A boron interstitial defect in cubic diamond (carbon) (charge +1, Cs but nearly C2v symmetry, local vibrational mode: the 2nd highest of 2) was studied in PBEsol at r2SCAN's lattice (remark: the structure may be metastable in r2SCAN), where its harmonic wavenumber equals 1496 cm-1.
Within PBEsol at r2SCAN's lattice, a complex of boron at the silicon position and phosphorus at the silicon position in low quartz (silica) (C1-symmetric defect with net charge +1) is found to have a mean distance from P to 4 O neighbours (for the defect's P) of 1.544 Å and a mean distance from B to 3 O neighbours (for the defect's B) of 1.444 Å.
Within transition-state theory on HSE06-D3(BJ)//r2SCAN+rVV10 with a ωB97M-V cluster correction, the reaction Si-H* + SiH3(NSi2H6) → Si-SiH3* + disilazane (ligand exchange on a hydrogen-ended surface) on Si(100)-(2×1), with one H on each dimer atom (1.18 nm² cell) (remark: not checked against measurements) is found to have a log10 of the rate of crossing the barrier in s⁻¹ (from the gas at 1 Torr, per free site, 100 °C) of -17.5, a log10 of the rate of crossing the barrier in s⁻¹ (from the gas at 1 Torr, per free site, 200 °C) of -13.8, a log10 of the rate of crossing the barrier in s⁻¹ (from the gas at 1 Torr, per free site, 300 °C) of -11.3, a log10 of the rate of crossing the barrier in s⁻¹ (from the gas at 1 Torr, per free site, 400 °C) of -9.6, a log10 of the rate constant of crossing the barrier in s⁻¹ (from the adsorbed state, 100 °C) of -12.7 and a log10 of the rate constant of crossing the barrier in s⁻¹ (from the adsorbed state, 200 °C) of -7.5.
Within r2SCAN+rVV10//rev-vdW-DF2, Ti(CH2)Cl3* dissociation to TiCl3* + CH2* on Si-terminated TiSi2 (C54) (111) (remark: the same calculation in rev-vdW-DF2 missed its lab check) is found to have an activation barrier from the adsorbed reactant of 0.28 eV.
gaseous AlH(CF3) (name: hydrido(trifluoromethyl)aluminium) was studied in ωB97M-V//ωB97X-D3(BJ), where its change in the cation's energy on relaxing from the neutral's geometry (the cation is rearranged) equals -2.45 eV and its change in the anion's energy on relaxing from the neutral's geometry equals -0.44 eV.
Within HSE06 ΔSCF on r2SCAN+rVV10 geometries, a surface Al atom (bonded to 3 N, and to N of the adsorbate; 0.1 Å below the adsorbate-free surface's top heavy atom) beside intact adsorbed NF3 on clean AlN(10-10) surface (at a coverage of 1.08/nm²) (remark: its lab check passed, but had no case like this; at best metastable, as a reacted form is lower) is found to have a core-level Al 2p3/2 binding-energy shift (relative to the substrate's own line) of 0.85 eV.
Within ωB97M-V//ωB97X-D3(BJ), the H⁻ + HfF3⁺ ion-pair channel of gas-phase HfHF3 under electron impact (remark: not checked against measurements) is found to have a thermochemical threshold energy at 0 K of 10.68 eV.
The etch step *Al + *Cl → AlCl(g) (the Al is an adatom, and takes Cl from the terrace) on RuAl(110) surface carrying 1.0 Cl atoms per nm² on its terrace (surface area of 1.00 nm² per cell) was studied in r2SCAN+rVV10 (remark: r2SCAN+rVV10's magnetism here may be an artefact), where its zero-point correction to the activation barrier equals -0.02 eV and its zero-point correction to the reaction energy (to the separated products) equals -0.05 eV.
Within r²SCAN, an O atom (neighbours Ga at 1.81 Å (which has 4 O), Zn at 1.89 Å (3 O), In at 2.08 Å (5 O)) in reduced-density amorphous InGaZnO4 (ρ = 5.24 g cm⁻³) (quenched, defect-free, sample ID 4) (remark: not checked against measurements; a learned potential made the glass) is found to have an initial-state O 1s binding-energy shift (relative to its element's mean in the defect-free film) of 0.47 eV.
Within RPBE ΔSCF on r2SCAN+rVV10 geometries, bare tetragonal W2N(001), of the β-Mo2N type (remark: its lab check passed, but had no case like this; the surface is metastable, as it has a lower form; its calibration, in a metal, may not carry over) is found to have a core-level W 4f7/2 binding energy (interior line, in the bulk, from the Fermi level, calibrated to one measured line) of 31.96 eV.
Within PBEsol ΔSCF on r2SCAN+rVV10 geometries, a C atom (in CHF2; bonded to H and 2 F, and to Ru of the surface) of reacted CF2 (turned into CHF2 (with H from the slab, on Ru)) on 1 ML H(fcc)/Ru(0001) (at a coverage of 0.99/nm²) (remark: not checked against measurements; other products may be lower) is found to have a core-level C 1s binding-energy shift (relative to C bonded to 2 F in gaseous CF2, after adding the adsorbate-free surface's work function) of -5.90 eV.
Within harmonic transition-state theory on rev-vdW-DF2, the H-transfer step from adsorbed CH2NH2 to the Mo(111) surface, CH2NH2* → CH2NH* + H* (remark: this method missed its lab check on barriers) is found to have a log10 of the forward rate constant in s⁻¹ (200 °C) of 6.1, a log10 of the forward rate constant in s⁻¹ (300 °C) of 7.3, a log10 of the forward rate constant in s⁻¹ (400 °C) of 8.2 and a log10 of the backward rate constant in s⁻¹ (300 °C, per site at unit coverages) of 0.9.
Within scalar-relativistic LDA, a neutral S atom interacting with a neutral Cd atom in vacuum (ΔE = E_pair − ΣE_atom, lowest electronic state identified) (remark: not checked against measurements) is found to have an interaction energy (0.6 Å apart) of 812.1 eV, an interaction energy (0.7 Å apart) of 493.1 eV, an interaction energy (0.8 Å apart) of 292.9 eV, an interaction energy (0.9 Å apart) of 176.1 eV, an interaction energy (1 Å apart) of 108.7 eV and an interaction energy (1.1 Å apart) of 68.76 eV.
Fd-3m Ge_(1−x)In_x with x = 0.781% (3.4×10²⁰ substitutional In atoms per cm³) (neutral dopants in a periodic supercell, undoped r2SCAN lattice parameters, without SOC, CBM taken at L) was studied in r²SCAN (remark: not checked against measurements), where its shift of the valence band edge on doping (aligned at the host's cores) equals 0.078 eV, its spectral weight kept by the valence band edge equals 94 %, its share of the valence band edge on In equals 2.6 %, its shift of the conduction band edge on doping (aligned at the host's cores) equals 0.027 eV, its spectral weight kept by the conduction band edge equals 97 % and its share of the conduction band edge on In equals 0.3 %.
Within RPBE//rev-vdW-DF2, the O-transfer step from adsorbed CF3C(O)2CHC(O)CF(O)O to the Cu(111) surface, CF3C(O)2CHC(O)CF(O)O* → CF3C(O)2CHC(O)CFO* + O* is found to have an activation barrier from the adsorbed reactant of 0.14 eV.
Within PBE0-D3(BJ)//ωB97X-D3(BJ), the gas-phase silylation SiH(N(CH3)2)3 + SiH4 → CH3N(CH3)Si(N(CH3)2)(SiH3)N(CH3)CH3 + H2 (remark: not checked against measurements) is found to have an activation enthalpy at 298 K (from separated reactants, singlet path) of 252.6 kJ/mol.
a near-interface Si dangling bond with three O neighbours in SiO2 on the polar 4H-SiC surfaces (4.6 Å into the amorphous SiO2 from interface 1, the Si face, (0001), of 4H-SiC against SiO2, total charge 0, reaction: Si• + HCl → Si-Cl + H) was studied in LC-ωPBE (remark: one path at one site in one model; a higher saddle may be missing; not checked against measurements), where its forward barrier equals 0.43 eV and its reverse barrier equals 0.73 eV.
A nitrogen interstitial defect in monoclinic zirconia (charge -2, spin 1/2, about C1 symmetry, nucleus: O with 4 Zr at 2.11 to 2.27 Å, 2.67 Å from the atom with the most spin) was studied in PBEsol on HSE06 geometries (remark: this charge is never the stable one), where its isotropic ¹⁷O hyperfine coupling a equals -9.54 MHz, its axial ¹⁷O hyperfine coupling b (A∥ = a + 2b) equals -2.43 MHz, its quadrupole coupling eQVzz/h of ¹⁷O equals -0.85 MHz and its net spin on the atom (in its Voronoi cell) equals 0.014 electrons.
Within PBE0-D3(BJ) on r2SCAN+rVV10 geometries, the reaction Si-CH3 + HF → Si-F + CH4 of one molecule with one Si-CH3 bond in organosilicate glass (SiCOH) with one methyl group to three Si (modelled as Si30C10O55H30) (at one 1.83 Å bond picked as typical, with the attacked Si bonded to 3 O and 1 C, and the leaving C to 3 H and 1 Si at angles of 110°, 111° and 112° to the bond) (remark: barely checked against measurements; the glass is a bond-switching model; probably about 0.2 eV too low, to judge by coupled cluster on molecules) is found to have a transition-state energy (relative to the free gas and the empty glass) of 1.60 eV and an activation barrier (from the molecule's lowest state beside the bond) of 2.01 eV.
Within scalar-relativistic r2SCAN, an isolated pair of neutral Sn and I atoms (lowest electronic state found, relative to the separate atoms) (remark: not checked against measurements) is found to have an interaction energy (2.4 Å apart) of -2.460 eV.
cyclo[CH(SiI2)CHCHCHCH]* → cyclo[CH(SiI)CHCHCHCH]* + I* on the Si-terminated (110) surface of Mo3Si was studied in r2SCAN+rVV10//rev-vdW-DF2 (remark: not checked against measurements), where its reaction energy (each species adsorbed separately) equals 0.14 eV.
Within CCSD(T)//ωB97X-D3(BJ), the dissociative attachment process e + SnH2 → H + SnH⁻ in the gas phase (remark: not checked against measurements) is found to have a thermochemical threshold energy at 0 K of 1.41 eV.
Within scalar-relativistic CCSD(T), a neutral Ca atom interacting with a neutral Br atom in vacuum (lowest state found, impact parameter b = 0, vs. Ecm) (remark: not checked against measurements) is found to have a distance of closest approach (at 1000 eV) of 0.541 Å.
the aqueous cleavage of the Ge-O bond of GeF3-OSiH3 (a cluster model of SiGe's oxide) by H2O2 (keeping its O-O bond) (3 extra explicit H2O, [etchant] = 1 M, associative pathway) was studied in r2SCAN-D4/SMD//B3LYP-D4 (remark: this method missed its lab check; in ωB97M-V/SMD it lies below a neighboring minimum, so is no barrier from that side), where its Gibbs energy of the third transition state relative to the separated reactants (H transfer, 25 °C) equals -35.4 kJ/mol.